Simulation summary

- amorphous Si2N2O with 1.7 × 10¹⁴ NH2/cm², 3.4 × 10¹⁴ OH/cm² and 3.4 × 10¹⁴ NH/cm², etch step (*NH)2(*O)Si(OH) + HF(g) + HF(g) → (*NH)2SiF(OH) + *OH + HF(g) (HF breaking the Si-O back bond, with a second HF as the proton's relay), at the Si that starts bonded to O at 1.62, O at 1.66, N at 1.70 and N at 1.73 Å, whose 1.66 Å bond breaks, 1.18 nm² cell: HSE06-D3(BJ)//r2SCAN+rVV10 (remark: r2SCAN+rVV10 missed its lab check on barriers; a higher saddle may lie on the way; a lower path may exist; its edge-sharing tetrahedra may be unusually reactive; one patch of a glass that a learned potential made; one site of one small amorphous model; the surface is metastable, as it has a lower form) activation barrier relative to the adsorbed reactants 2.81 eV, barrier height relative to the separated reactants 1.20 eV, backward activation energy Ea,b (adsorbed products as reference) 2.18 eV
- zircon (ZrSiO4), vacancy on the O sublattice adjacent to a substitutional Al impurity at the Si site, charge +2, spin 1/2, about C1 symmetry, nucleus: Zr with 8 O at 2.13 to 2.32 Å, 4.73 Å from the atom with the most spin: DFT-HSE06 (remark: the isotropic part is numerically unsure by about 3 MHz; the isotropic part lacks core polarization) isotropic ⁹¹Zr HFCC -0.55 MHz